Simulation summary

TlMnAsI6(11-20) surface (P312), 14.6 Å thick film; HSE06; largest spin moment on one atom: 4.499 μB
CaIr2B2(010) surface (Fddd), 6.9 Å thick film; HSE06; calculated band gap: 0.00 eV
Ta2Pd4Au3 (C2/m); r2SCAN; formation energy: -0.34 eV per atom
Sn3Ge2Si2 (P1), Al at the Si position (next to 3 Ge and 1 Si), 1 of 8 replaced; GAM; substitution energy: 0.86 eV
scheelite-type strontium tungstate, Lu at the Sr position, 25% Lu substitution; HSE06 (remark: doubtful: differences from other cells or methods may come from unequal k-meshes, smearings or other settings); largest spin moment on one atom: 0.408 μB
Zr6TiC7 (C2/m), Sc substituting for Zr (site 1 of 3), 1 in 18; N12 (remark: doubtful: it includes the strain energy of another functional's geometry); substitution energy: 1.20 eV
Mg2TiRh4In (P4/mmm), Si at the In position, 1 of 4 replaced; r2SCAN; substitution energy: -0.81 eV
VNbO4 (I41/a), (001) surface, 12.6 Å film; PET-OMat-S (machine-learned potential) (remark: doubtful: the cells may differ in a second way, such as a distortion that only some of them made, so their differences needn't come from the stated change); surface energy: 0.43 J/m²
ordered Cd0.5Zn0.5S (P3m1), neutral vacancy on the Zn sublattice (site 1 of 3), relative to the pure elements, supercell of 36 atoms; LDA (remark: doubtful: it includes the strain energy of another functional's geometry); formation energy: 4.19 eV
Mg5Sn2 (C2/c), neutral Mg-on-Sn antisite defect, Mg-rich limit, 28-atom supercell; r2SCAN; formation energy: 0.31 eV
Cs2InCl5 (I4mm), Tl at the In position, 1 of 4 replaced; DD-r²SCANH; calculated widest gap near the Fermi level: 5.803 eV; calculated gap between filled and empty levels: 5.803 eV
InGaTe2 (P-3m1), sheet, 3 layers; optB88-vdW; calculated band gap: 0.70 eV
Mg2Zr2Zn, (001)-cut slab, film thickness ~10 Å, plane indexed on the ordered lattice, Cd replacing the outermost Mg atoms; HISS+SOC; density of states within about 0.2 eV of the Fermi level: 0.479 states/eV per atom
Pt2SSe2Te (P21), sheet, 2 layers; r²SCAN+rVV10 (remark: doubtful); electron affinity: 4.55 eV
CoRuNi4Cu6 (Cm); PBEsol (remark: doubtful); net magnetic moment: 0.18 μB per atom
Co2ZnAl3(101) surface (P4/mmm), 10.9 Å thick film; r2SCAN; density of states within about 0.2 eV of the Fermi level: 0.321 states/eV per atom; spin polarisation near the Fermi level: 25.79 %; largest spin moment on one atom: 1.351 μB
Rb2ZrCl4Br2(010) surface (C2/m), 3.6 Å thick film; r²SCAN+SOC; ionization potential: 7.09 eV
AgCuZn2(100) surface (I-4m2), 9.3 Å thick film; r2SCAN; surface energy: 1.26 J/m²
ordered BaAg2Sn0.5Ge1.5 (P-4m2), neutral vacancy on the Ge sublattice (5-fold site), 30-atom host supercell; r2SCAN; density of states within about 0.4 eV of the Fermi level: 0.435 states/eV per atom
NaAg3ZrSe3S (R3m); r2SCAN; formation energy: -0.85 eV per atom
RbHgBiBr6(11-20) surface (P312), 11.0 Å thick film; PBEsol; electron affinity: 3.98 eV
ThPbI6 (P-31c), Br substituting for I, 1 in 24; HSE06; lattice constant a: 7.791 Å; lattice constant c: 14.22 Å; mean distance from the doped site to its 2 nearest neighbours: 3.002 Å; change in volume per atom: -0.539 %
Hf3Co2Ga4 (P3), neutral vacancy on the Co sublattice (next to 6 Ga and 3 Hf), 27-atom host supercell; r2SCAN; mean outward shift of the defect site's first shell of neighbours: 0.013 Å; largest shift of a host atom: 0.066 Å
La3Cu4Zn7 (C2/m), neutral La-on-Cu antisite defect (9-fold site), 28-atom host supercell; PBEsol (remark: doubtful: it relaxed to a cell whose proportions differ from the given one's by over 8%); density of states within about 0.4 eV of the Fermi level: 0.588 states/eV per atom